rev-vdW-DF2 run on H2S on clean Ta(110), molecularly adsorbed at 0.81 per nm² (remark: at best metastable, as a reacted form is lower in r2SCAN+rVV10) finished: shortest bond from adsorbate S to surface Ta = 2.53 Å